Simulation summary

We ran r²SCAN on double perovskite RuLa2LiO6 and found that its E_f is -2.7 eV atom⁻¹.
We ran r2SCAN+U with the gap of HSE06, with independent particles on orthorhombic nickel(II) arsenate and found that its Im(ñ) of the film at 193 nm is 0.66 and its refractive index n of the film at 193 nm is 2.16.
We ran r²SCAN on HgAgS in C2/m, monoclinic and found that its compression modulus is 27 GPa.
When the (110) surface of HfNb5 in Cmmm is calculated with r²SCAN, the surface energy γ is 2.2 J/m².
When Mg2Sr3Sb4 in C2/m, monoclinic is calculated with r2SCAN+rVV10, the net spin moment is 0.0 μB per atom.
We ran rev-vdW-DF2 on HfTe4Cl6 in P-1 and found that its E_f is -1.1 eV atom⁻¹.
We ran Boltzmann equation in r2SCAN+rVV10 on Sn2Cs2O3 in Pnma, orthorhombic and found that its relative coherence contribution to the lattice thermal conductivity at 300 K (BTE, r2SCAN) is 12.88 % and its r2SCAN Boltzmann-equation mean phonon linewidth relative to frequency at 300 K is 4.02 %.
We ran r²SCAN on Zn2As2O7 in C2/c and found that its theoretical band gap is 2.8 eV.